According to PBE0-D3(BJ) on r2SCAN+rVV10 geometries, the reaction B-O + H2S → B-SH + H-O of one molecule with one B-O bond in BPSG with an atomic ratio B:P:Si = 3:2:14 (modeled as Si₂₈B₆P₄O₇₅) (for one 1.36 Å bond taken as typical, with O (linking 1 B and 1 Si at 137°) displaced from the attacked B (3-fold coordinated by O)) (remark: the same calculation in r2SCAN+rVV10 missed its lab check on reaction energies; the glass is a bond-switching model; the attacked bond doesn't fully break) has an E(product) − E(empty glass) − E(free molecule) of 0.85 eV. At the RPBE//rev-vdW-DF2 level, the elementary step Ti(CH₃)Cl₂* → TiCl₂* + CH₃* over Si/Ti-terminated C54-TiSi₂(131) with lattice axes ordered a < b < c (remark: this method puts whole depositions too far uphill) shows a reaction energy E_rxn, non-interacting separate adsorbates of -0.07 eV. At the r2SCAN+rVV10//rev-vdW-DF2 level, the reaction Ta(Cp)* → Ta(cyclo[CCHCHCHCH])* + H* on Si-terminated TaSi2(10-12) precovered with 11.8 Si per nm² (simulation cell of 1.53 nm² in the surface plane) (remark: this method puts whole depositions too far uphill) shows a reaction energy E_rxn, non-interacting separate adsorbates of 0.13 eV. According to rev-vdW-DF2//r2SCAN+rVV10, the etch step *TaF3 + *F → TaF4(g) (the Ta is an adatom, and takes F from the terrace) on Ta(110) at a terrace loading of 7.3 F/nm² (lateral cell area of 1.23 nm²) (remark: not checked against measurements; its electronic state is in doubt) has a ΔE_rxn before desorption of the products of -0.12 eV and a ΔEr to the lowest-energy adsorbed product found of -0.86 eV. At the RPBE//rev-vdW-DF2 level, the reaction Me-amd* → CH3NC(CH3)NCH2* + H* on Sc/Si-terminated ScSi(010) (axes c < a < b) (Me-amd: N,N'-dimethylacetamidinate) (remark: not checked against measurements) shows a reaction energy E_rxn, non-interacting separate adsorbates of 0.57 eV. At the rev-vdW-DF2//r2SCAN+rVV10 level, the reaction O-H* + Sn(NMe2)4 → O-Sn(NMe2)3* + HNMe2 (first ligand exchange) on hydroxylated monoclinic ZrO₂ (-111) with a bridging OH density of 4.5 nm⁻² (periodic cell with a 1.33 nm² cross section) (remark: not checked against measurements) shows a reaction energy from separated reactants to separated products of -1.56 eV, a reaction energy from separated reactants to separated products at the most favorable site found of -2.40 eV, a pre-desorption reaction energy E_rxn (vs. separated reactants) of -2.01 eV and an energy cost of releasing the product molecule from the surface into the gas phase of 0.45 eV. According to ωB97M-V//r2SCAN+rVV10, the reaction O-V(NMe2)3* → O-VH(NMe2)2* + MeN=CH2 (β-hydride elimination; following O-H* + V(NMe2)4 → O-V(NMe2)3* + HNMe2; the grafted V is bonded to one O of the surface) on α-cristobalite SiO₂(101) with 4.9 Q3 silanols (single Si-OH) per nm² (1.63 nm² slab cell) (remark: not checked against measurements; the initial surface has a lower form; the reference surface isn't in its lowest form) has an E_rxn to fully separated products of 2.04 eV, an overall reaction energy to separated products, best site found of 2.03 eV and an energy of reaction to the adsorbed products (desorption not included) of 1.19 eV. At the optB88-vdW//rev-vdW-DF2 level, the reaction Al(C2H5)* → Al* + C2H5* on Al/Cu-terminated θ-CuAl2(101) (remark: this method puts whole depositions too far uphill) shows a reaction energy E_rxn, non-interacting separate adsorbates of 0.07 eV. According to rev-vdW-DF2//r2SCAN+rVV10, the etch step *Ga + *NH + HF(g) + NH3(g) → *Ga-F + *NH-H + NH3(g) (HF splitting its H-F bond over Ga and NH, with NH3 as the proton's relay) on NH₂/H-terminated GaN(10-10) (one NH₂ per surface Ga, one H per surface N) (periodic slab with a lateral area of 0.99 nm²) (remark: not checked against measurements; other bonds change too) has a reaction energy from separated reactants to separated products of 0.03 eV, an energy change on forming the adsorbed products from the separated reactants of -0.71 eV and an energy required to desorb the volatile reaction product of 0.74 eV. At the rev-vdW-DF2 level, H₂* dissociation to 2 H* on Ru(0001) + 1.9 Me-amd/nm² (1.59 nm² cell, Me-amd: N,N'-dimethylacetamidinate) (remark: not checked against measurements) shows a reaction energy E_rxn, non-interacting separate adsorbates of -0.58 eV. At the RPBE//rev-vdW-DF2 level, the reaction CHCHCHC* → CCHCHC* + H* on Si-terminated hexagonal MoSi2(10-11) (remark: not checked against measurements) shows a reaction energy E_rxn, non-interacting separate adsorbates of 0.33 eV. According to rev-vdW-DF2, *Ir(CH₂CHCH₂) → *Ir(CH₂CCH₂) + *H on Ir(111) predosed with nitrogen to 5.8 atoms nm⁻² (simulation cell of 1.03 nm² in the surface plane) (remark: this method puts whole depositions too far uphill) has a reaction energy E_rxn, non-interacting separate adsorbates of 1.10 eV.